Calculated properties

HfVPt2Se8 (P2/m), spins ferromagnetic
functional: r2SCAN+D3(BJ)-ATM
density of electronic states g(E) within roughly 0.4 eV on either side of the Fermi level: 0.357 states/eV per atom
electron spin polarization in an energy window around E_F: 39.97 %
largest atomic spin magnetic moment: 1.532 μB

Al6AsSb5 (Pmm2)
functional: r²SCAN
B_0: 58 GPa

W4IrRhAl6 (P-3m1)
functional: HSE
theoretical bandgap energy: 0.0 eV

tetragonal PbZn4Se5 (I4/mmm)
functional: r²SCAN
cell volume per atom: 21 A^3/atom